At the DFT (PBEsol) level, GaAlO₃ (space group Cm) (uniaxially strained by +1.6% along [001]) shows an energy relative to the unstrained cell of 1.913 meV/atom and a uniaxial stress, positive in tension of 3.832 GPa.
According to DFT (PBEsol), ordered Hf₀.₂₅Zr₀.₅Ti₀.₂₅O₂ (space group P4̄2m) (uniaxially strained by +1.5% along [001]) has a volume of 11 Å³/atom.
According to DFT (PBEsol), Sr2FeTaO6 (space group P4/mmm) has a density of states within about 0.2 eV of the Fermi level of 0.268 states/eV per atom, a spin polarisation near the Fermi level of -42.78 % and a largest spin moment on one atom of 3.034 μB.
At the DFT (PBEsol) level, Mg2ZrSnO6 (space group Fm-3m) (remark: without LO-TO splitting) shows a top optical phonon of 902 cm-1.
According to rigid-ion Morse (force field), ordered Ba₀.₅Sr₀.₅ZrO₃ (space group Amm2) (remark: doubtful; without LO-TO splitting) has a top optical phonon of 871 cm-1.
According to DFT (PBE), Cd₂ZnSe₃ (space group P3m1) has a lattice constant a of 4.259 Å, a lattice constant c of 10.50 Å, a density of 5.305 g/cm³ and a mean distance to the nearest neighbour of 2.577 Å.
At the PET-OMat-S (machine-learned potential) level, Ag₈Cu₇Al (space group P3m1) (remark: without LO-TO splitting) shows a top optical phonon of 327 cm-1.
At the rigid-ion Morse (force field) level, Ba₂ZrSnO₆ (space group Fm3̄m) (+1% isotropic strain within the (001) plane) shows a volume of 15 Å³/atom.
According to DFT (PBEsol), CdPt7 (space group Fm-3m) has an energy of formation of -0.1 eV/atom.
According to SCAN, ordered Sn₀.₇₅Si₀.₂₅ (space group P3m1) (-1% isotropic strain within the (0001) plane) has a volume of 31 Å³/atom.
At the GFN1-xTB (tight binding) level, HfSi₃C₄ (space group P4̄m2) (remark: doubtful) shows a hole mass (harmonic mean over directions) of 1.728 m_e.
At the DFT (PBEsol) level, Ba₂CoNiSe₄ (space group P4mm) (keeping the Ba₂CoNiS₄ lattice) shows a density of states within about 0.2 eV of the Fermi level of 0.516 states/eV per atom.
At the PBEsol+D3(BJ) level, ZnO (zinc oxide) (space group F4̄3m) (-2% isotropic strain within the (111) plane) shows a lowest optical phonon at the zone centre (negative if imaginary) of 420.6 cm⁻¹.
At the PW91 level, La₃FeAl₂O₉ (space group P4/mmm) (remark: doubtful) shows a net moment of 0.2 μB/atom.
At the PET-MAD-S 1.6 (machine-learned potential) level, a sheet of C (+3% uniaxial strain along a shortest lattice vector, other dimensions held) shows an energy relative to the unstrained cell of 20.72 meV/atom and a uniaxial stress, positive in tension of 8.252 N/m.
According to DFT (PBE), zinc-blende gallium bismuthide (-1% isotropic strain within the (110) plane) has a lowest optical phonon at the zone centre (negative if imaginary) of 170.5 cm⁻¹.
At the WC level, TaTi₃Si₄ (space group Pm) shows a density of states within about 0.2 eV of the Fermi level of 0.479 states/eV per atom.
According to PBE+U, Cu₂FeF₄ (space group P4₁22) has a lattice constant a of 6.468 Å and a lattice constant c of 9.752 Å.
At the DFT (PBE) level, HfV₂WN₄ (space group P3m1) (4.5 GPa) shows a lattice constant a of 2.885 Å, a lattice constant c of 10.76 Å, a density of 11.14 g/cm³, a mean distance to the nearest neighbour of 2.106 Å and a mean distance from the V site to its 6 nearest neighbours of 2.095 Å.
At the MACE-MPA-0 (machine-learned potential) level, Ni2CuSn (space group Fm-3m) shows an energy of formation of -0.1 eV/atom.
At the DFT (LDA) level, Ta₃Nb₂VN₆ (space group P3) (+1.2% isotropic strain within the (0001) plane) shows a density of states within about 0.4 eV of the Fermi level of 0.162 states/eV per atom.
At the DFT (PBEsol) level, CsCl-type ScAl (-2.4% isotropic strain within the (001) plane) shows a volume of 19 Å³/atom.
At the SevenNet-0 (machine-learned potential) level, LiHTe (space group Pmc2₁) shows an energy of formation of -0.4 eV/atom.
At the MACE-MPA-0 (machine-learned potential) level, Ni2TlAl (space group P4/mmm) shows a lowest optical phonon at the zone centre (negative if imaginary) of 22.90 cm⁻¹.